Calculated properties

With r2SCAN, we obtain for LaY3In4S12 (Pm) (remark: doubtful: the cell and its end members may not have kept one structure) a ΔH_mix relative to YInS3 (Pnma) and LaInS3 (Pnma) of 2.867 meV atom⁻¹.